## (10-11) grain boundary in ruthenium doped interstitially with oxygen at position 1
PET-MAD (a learned potential, grain ang: 16, relaxed ang: 11) results
grain boundary segregation energy per defect: -1.13 eV
grain boundary formation energy: -0.97 J m⁻²
excess volume ΔV/A: 0.572 Å

## Σ3(111) Mo bicrystal with C inserted at grain-boundary interstitial site 1 (2× supercell)
PET-MAD (a learned potential) results
grain boundary segregation energy per defect: -1.62 eV
excess volume ΔV/A: 0.297 Å

## O2 on Rh(111), with oxygen at 3/8 ML, beside the pair
BEEF-vdW (VASP, free layers: 2, k points: 12, layers: 4) results
E<sub>act</sub> (O<sub>2</sub> diss.): 0.34 eV
O<sub>2</sub> dissociative chemisorption energy: -1.79 eV
work function before O<sub>2</sub> adsorption: 6.29 eV

## Si<sub>0.5</sub>Ge<sub>0.5</sub> contacted by amorphous Ti<sub>0.50</sub>(Si,Ge)0.50 (wide sample 3) with the Si atom at site 2 of plane 3 (first neighbours: 3 Ge, 1 Si) replaced by S
r2SCAN meta-GGA results
dopant-induced volume change: 1.56 Å³
energy change remaining after removal of the dopant: 0.0016 eV
residual volume change after dopant removal (absolute value): 0.055 Å³